First-principles data

Q: What does DFT-r2SCAN give for BiRhSbO6 in P-31c, No. 163?
A: The Bi 6s partial density of states at the Fermi level per eV per Bi atom is 0.086, the Bi 6p partial density of states at the Fermi level per eV per Bi atom is 0.046, the Rh 4d partial density of states at the Fermi level per eV per Rh atom is 2.27, the Sb 5s partial density of states at the Fermi level per eV per Sb atom is 0.022, the Sb 5p partial density of states at the Fermi level per eV per Sb atom is 0.028 and the O 2p partial density of states at the Fermi level per eV per O atom is 0.33.

Task: estimate the r²SCAN+rVV10 result for La2SnBi5 in Cmmm.
Answer: La 5d partial density of states at the Fermi level per eV per La atom 0.41, La 4f partial density of states at the Fermi level per eV per La atom 0.18, Sn 5s partial density of states at the Fermi level per eV per Sn atom 0.082, Sn 5p partial density of states at the Fermi level per eV per Sn atom 0.46, Bi 6s partial density of states at the Fermi level per eV per Bi atom 0.037 and Bi 6p partial density of states at the Fermi level per eV per Bi atom 0.46